Simulation summary

Task: estimate the r²SCAN shifted to the HSE06 gap result for Rb2Tl3PuO6 (C2/m, No. 12).
Answer: refractive index at 589 nm in a direction 4° from the a axis 2.38, refractive index along the b axis at 589 nm 2.40 and refractive index approximately perpendicular to (001) at a wavelength of 589 nm 2.49

Q: What does r²SCAN shifted to the HSE06 gap give for Y4Ti3GeO14 (R-3m, No. 166)?
A: The index of refraction at 589 nm for light polarized perpendicular to the c-axis is 2.16 and the refractive index at 589 nm for light polarized along c is 2.18.

Q: What does r²SCAN+rVV10 shifted to the HSE06 gap give for ErPuI6 (R-3, No. 148)?
A: The index of refraction at 589 nm for light polarized perpendicular to the c-axis is 2.15 and the refractive index at 589 nm for light polarized along c is 2.17.

Q: What does r²SCAN+rVV10 shifted to the HSE06 gap give for C6H4N2O5 (P212121)?
A: The refractive index along the a axis at 589 nm is 2.28, the refractive index along the b axis at 589 nm is 1.82 and the refractive index at 589 nm for light polarized along c is 1.96.

Q: What does r²SCAN+rVV10 shifted to the HSE06 gap give for PbS (P6_3mc, No. 186)?
A: The index of refraction at 589 nm for light polarized perpendicular to the c-axis is 3.79 and the refractive index at 589 nm for light polarized along c is 4.12.
In the lab, PbS (Fm-3m) shows a refractive index of 4.3 (at 632 nm, 298 K) and a refractive index of 4 (at 10600 nm, 298 K).

Q: What does r²SCAN+rVV10 shifted to the HSE06 gap give for NaIrH2Cl8 (C2/m, No. 12)?
A: The refractive index along the a axis at 589 nm is 1.80, the refractive index along the b axis at 589 nm is 1.91 and the refractive index at 589 nm for light polarized along c is 2.48.

Task: estimate the r²SCAN+rVV10 shifted to the HSE06 gap result for FrGaS2 (C2/c, No. 15).
Answer: index of refraction for 589 nm light polarized perpendicular to the bc-plane 2.03, refractive index along the b axis at 589 nm 2.03 and refractive index at 589 nm for light polarized along c 2.15

Q: What does r²SCAN shifted to the HSE06 gap give for Sr2HfGeO6 (P4/mmm, No. 123)?
A: The index of refraction at 589 nm for light polarized perpendicular to the c-axis is 1.98 and the refractive index at 589 nm for light polarized along c is 1.97.

Task: estimate the r²SCAN+rVV10 shifted to the HSE06 gap result for C15H19N (P-1, No. 2).
Answer: 589 nm refractive index along an indicatrix axis inclined at 33° to b 1.61, refractive index at 589 nm in a direction 46° from the a axis 1.75 and index of refraction at 589 nm for light polarized 37° from the c-axis 1.84

Q: What does r²SCAN+U shifted to the HSE06 gap give for Zn2FeAl3O8 (R-3m)?
A: The index of refraction at 589 nm for light polarized perpendicular to the c-axis is 1.87 and the refractive index at 589 nm for light polarized along c is 1.94.

Task: estimate the r²SCAN+rVV10 shifted to the HSE06 gap result for FrGdPo2 (R-3m).
Answer: index of refraction at 589 nm for light polarized perpendicular to the c-axis 3.37 and refractive index at 589 nm for light polarized along c 3.09

Task: estimate the r²SCAN shifted to the HSE06 gap result for Er(SeO3)F (P2_1/c, No. 14).
Answer: index of refraction at 589 nm for light polarized 21° from the c-axis 1.79, refractive index along the b axis at 589 nm 1.88 and refractive index at 589 nm in a direction 13° from the a axis 1.96

Q: What does r²SCAN+rVV10 shifted to the HSE06 gap give for Ca3In2Br8 (C2/m, No. 12)?
A: The refractive index along the b axis at 589 nm is 1.93, the index of refraction at 589 nm for light polarized 3° from the c-axis is 1.93 and the n (λ = 589 nm, E nearly ⊥ bc) is 1.97.

Q: What does r²SCAN shifted to the HSE06 gap give for KHAs2O6 (P2_1/c, No. 14)?
A: The index of refraction at 589 nm for light polarized 13° from the c-axis is 1.67, the refractive index along the b axis at 589 nm is 1.68 and the refractive index at 589 nm in a direction 18° from the a axis is 1.68.

Task: estimate the r²SCAN shifted to the HSE06 gap result for Cu10ZnFe4Sn5S20 (I-42m, No. 121).
Answer: index of refraction at 589 nm for light polarized perpendicular to the c-axis 3.47 and refractive index at 589 nm for light polarized along c 3.69

Q: What does r²SCAN+rVV10 shifted to the HSE06 gap give for CsK4AgP2 (P6_3/mmc, No. 194)?
A: The index of refraction at 589 nm for light polarized perpendicular to the c-axis is 2.73 and the refractive index at 589 nm for light polarized along c is 3.60.